{"formula": "nickel at the Σ17 (530)[001] symmetric tilt boundary of bcc Mo", "case": "most compressed Mo substitutional site, solute coverage 1/0.87 nm⁻²", "xc": "DFT-r2SCAN", "remark": "this method missed its lab check", "solute binding energy relative to a substitutional site in bulk Mo, negative if bound [eV]": -0.92}